Compound & Space group & Method & Offset of the lowest direct gap above the band gap calculated with DD-RSH-CAM [eV] \\
\hline
CdZn2S3 & Cc & DD-RSH-CAM with spin-orbit coupling & 0.00 \\
Na$_2$O$_{12}$P$_2$SY$_2$ & No. 9 & DD-RSH-CAM with spin-orbit coupling & 0.00 \\